Computed values

[RS-DDH] YWN3 [C2/c]: theoretical band gap = 3.38 eV
[DFT-LDA] TiFeCoIn [F-43m]: theoretical band gap = 0.00 eV
[GGA-PBEsol] HgAg2SiS3Se (010) surface [Cm, #8], 11.8 Å film: theoretical band gap = 1.01 eV
[HSE12s] TiRh2 [Pnma], (100) surface, 10.5 Å film: theoretical band gap = 0.00 eV
[WC] PdBaGe2 [R-3m, #166]: theoretical band gap = 0.00 eV
[HSE] Ir3Co [P-6m2], (11-20) surface, 4.0 Å film: theoretical band gap = 0.00 eV
[HISS] Sr7Ba2 (10-11) surface [P-3m1, #164], 10.5 Å film: theoretical band gap = 0.00 eV
[PBEsol+SOC] B1 NpS: theoretical band gap = 0.00 eV